## Ag2HgSnSTe3 in Cm
SCAN+rVV10 results
remark: doubtful: the gap is so narrow that the bands may be crossed or inverted
computed bandgap energy: 0.1 eV

## Zr₃C in R3̄m, no. 166, (112̄0) face, 6.5 Å film
HSE06 results
computed bandgap energy: 0.0 eV

## LaLu₂NiAl₃Ge₂ in Amm2, no. 38
PBEsol+DMFT results
computed bandgap energy: 0.0 eV

## ZrBrCl in R3m, no. 160, nanosheet, 2 layers
rVV10 results
computed bandgap energy: 0.5 eV

## HgMoNiIr in I4/mmm
HSE06 results
computed bandgap energy: 0.0 eV

## Y₃NiIn₃Sn₂ in P6̄2m, no. 189
PBEsol results
computed bandgap energy: 0.0 eV

## ZnSiSb₂ in I4̄2d, no. 122, (110) face, 8.5 Å film
r2SCAN+D4 results
computed bandgap energy: 0.2 eV

## Li₂Mg₂BiAs in P4̄m2, no. 115
LDA results
computed bandgap energy: 0.5 eV

## Cs₂K₂HgSb₂ in R3̄m, no. 166, (112̄0) face, 9.1 Å film
HISS results
computed bandgap energy: 1.0 eV

## MgLaSi₂ in I4₁/amd, no. 141
PBEsol results
computed bandgap energy: 0.0 eV

## Ta₄Mo in R3̄m, no. 166
PBEsol results
computed bandgap energy: 0.0 eV

## AgBO₂ in C2/c, no. 15, (001) face, 7.6 Å film
HSE06 results
computed bandgap energy: 3.8 eV